formula & symmetry & theory & volume [Å³/atom] \\
\hline
tetragonal Ba2TiSnO6 & P4/mmm & PET-MAD-S 1.6+D3(BJ) (machine-learned potential) & 13.3 \\
SrVF6 & Fm-3m & MS-B86bl & 20.2 \\